According to PBEsol, V$_6$CrMo$_3$Al$_2$ (space group I4mm) has an incompressibility of 197 GPa.